First-principles data

single Mn atom on freestanding 1T-SnS<sub>2</sub> monolayer with two S vacancies at nearest sites on opposite faces / r2SCAN+rVV10 (remark: not checked against measurements; a lower state that displaces an atom of the sheet isn't counted) / trans-sheet penetration energy barrier measured from the deepest adsorption or binding site: 1.96 eV
one W atom on free-standing 1L 1H-MoS<sub>2</sub> with a 21.8°-misoriented 5-7 tilt boundary with Mo-Mo bonds / r2SCAN+rVV10 (remark: not checked against measurements; leaving the opening costs more) / trans-sheet penetration energy barrier measured from the deepest adsorption or binding site: 0.66 eV
one strontium atom on an unsupported 1T-phase SnS<sub>2</sub> monolayer with one sulfur vacancy on the upper side / rev-vdW-DF2 on r2SCAN+rVV10 geometries (remark: not checked against measurements; the highest hop lies on one face, not in the crossing) / trans-sheet penetration energy barrier measured from the deepest adsorption or binding site: 1.64 eV
single Ga atom on freestanding 1T-PtS<sub>2</sub> monolayer with two S vacancies at nearest sites on opposite faces / RPBE on r2SCAN+rVV10 geometries (remark: not checked against measurements; the empty opening is metastable; leaving the opening costs more) / trans-sheet penetration energy barrier measured from the deepest adsorption or binding site: 1.17 eV
single Hf atom on freestanding pristine monolayer 1T-SnS<sub>2</sub> / HSE06+rVV10 on r2SCAN+rVV10 geometries (remark: not checked against measurements; assumes that the spin changes freely) / trans-sheet penetration energy barrier measured from the deepest adsorption or binding site: 3.67 eV
InSe monolayer, free-standing, with one top-side Se point vacancy and one Pd atom / rev-vdW-DF2 on r2SCAN+rVV10 geometries (remark: not checked against measurements) / trans-sheet penetration energy barrier measured from the deepest adsorption or binding site: 2.07 eV
lone vanadium adatom on suspended monolayer 1H-WSe<sub>2</sub> with a tungsten monovacancy / HSE06+rVV10 on r2SCAN+rVV10 geometries (remark: not checked against measurements; leaving the opening costs more) / trans-sheet penetration energy barrier measured from the deepest adsorption or binding site: 5.68 eV
one Ir adatom on free-standing graphene with a V2(H)4 divacancy, i.e. one H bonded to each of the 4 rim atoms / RPBE on r2SCAN+rVV10 geometries (remark: not checked against measurements; leaving the opening costs more; a lower state that displaces an atom of the sheet isn't counted) / trans-sheet penetration energy barrier measured from the deepest adsorption or binding site: 1.74 eV
Ti single atom on pristine 1H-phase MoSe<sub>2</sub> monolayer, free-standing / rev-vdW-DF2 on r2SCAN+rVV10 geometries (remark: not checked against measurements; assumes that the spin changes freely; a lower state that displaces an atom of the sheet isn't counted) / trans-sheet penetration energy barrier measured from the deepest adsorption or binding site: 1.21 eV
one Hf atom on an ideal, vacancy-free GaSe ML membrane (freestanding) / r2SCAN+rVV10 (remark: not checked against measurements; the highest hop lies on one face, not in the crossing; assumes that the spin changes freely; a lower state that displaces an atom of the sheet isn't counted) / trans-sheet penetration energy barrier measured from the deepest adsorption or binding site: 2.68 eV
Mo single atom on pristine 1H-phase MoTe<sub>2</sub> monolayer, free-standing / RPBE on r2SCAN+rVV10 geometries (remark: not checked against measurements; assumes that the spin changes freely) / trans-sheet penetration energy barrier measured from the deepest adsorption or binding site: 3.64 eV
one Ir atom on an ideal, vacancy-free InSe ML membrane (freestanding) / r2SCAN+rVV10 (remark: not checked against measurements) / trans-sheet penetration energy barrier measured from the deepest adsorption or binding site: 2.16 eV